Simulation summary

r2SCAN+rVV10 gives a free-standing Hf0.5Zr0.5O2 slab (parent phase: polar orthorhombic Pca21, orientation: (100), cation layers: 6) (spontaneous polarization along c, Hf/Zr/Hf/Zr plane sequence, top and bottom surfaces each with 2 NH3 added per 26 Å²) (remark: not checked against measurements) a polar displacement of the cations relative to the anions in the film's middle (toward the positive face) of 0.005 Å.